Calculated properties

Q: What does DD-PBE0 give for H interstitial in low-density amorphous InGaZnO₄ (5.24 g/cm³) (S2 (168-atom structural model)) (remark: a learned potential made the glass; the activation energy is too high, to judge by measurements)?
A: The minimax barrier for long-range diffusion starting at the lowest-energy site, charge state +1 is 1.14 eV.

Q: What does HSE06 (relaxed in HSE06) give for interstitial H in amorphous In-Ga-O with an In/Ga atomic ratio of 1/5 (mean over samples) (remark: a learned potential made the glass; the activation energy is too high, to judge by measurements)?
A: The minimax barrier for long-range diffusion starting at the lowest-energy site, charge state +1 is 1.47 eV.